DFT results

Zr2LaKO6 [I-42m, tetragonal], at 1.5 gigapascals by GGA-PBE → volume 14.0 Å³ per atom